Zn3MgTe4 (Pm) by MACE-MPA-0 (machine-learned potential) => E_f -0.59 eV atom⁻¹
MgGa2S2Te2 (C2) by DFT-PBEsol => E_f -0.66 eV atom⁻¹
GaLaAgCa (F-43m) by PET-OMat-S (machine-learned potential) => E_f -0.44 eV atom⁻¹
Zr2Zn3Cs2S8 (P-1) by DFT (LDA) (remark: doubtful: it includes the strain energy of another functional's geometry) => E_f -1.29 eV atom⁻¹
MgHgZn3S3Te2 (Cm) by optPBE-vdW => E_f -0.69 eV atom⁻¹
AlNiMoTa (F-43m) by DFT-HSE06 => E_f -0.19 eV atom⁻¹
Ga2AsBi (I-42d) by PET-OMat-S (machine-learned potential) => E_f -0.12 eV atom⁻¹
CaCs2O2 (P-3m1) by WC => E_f -1.77 eV atom⁻¹